Simulation summary

CuIr7 in Fm-3m
functional: PBEsol
volume: 13.8 Å³/atom

VRuCo2 in P4/mmm, No. 123
functional: PBEsol
formation energy: -0.17 eV/atom

ReW3S7Te in P3m1
functional: r2SCAN+D3(BJ)
volume: 18.8 Å³/atom

CsCl-type LaP
functional: N12
remark: doubtful: the cell is unstable against strain in DFT
elastic constant C11: 129.8 GPa
elastic constant C12: 52.91 GPa
elastic constant C13: 53.94 GPa
elastic constant C33: 129.9 GPa
elastic constant C44: -3.62 GPa

Nb4Ga3 in P6/mmm
functional: PET-OMAD-S (machine-learned potential)
shear modulus (Hill average): 72.03 GPa
Young's modulus (Hill average): 186.9 GPa
elastic constant C11: 238.9 GPa
elastic constant C12: 108.2 GPa
elastic constant C13: 98.60 GPa
elastic constant C33: 302.9 GPa

MgVRh2 in Fm-3m
functional: BLYP
volume: 15.0 Å³/atom

CdSnSTe in Cm, No. 8, at 3 GPa
functional: HSE06
calculated band gap: 0.00 eV

NbRuFeIn in F-43m, No. 216, -1.5% biaxial strain in the (001) plane
functional: LDA
density of states within about 0.2 eV of the Fermi level: 0.267 states/eV per atom
mean Fermi velocity: 2.163 10⁵ m/s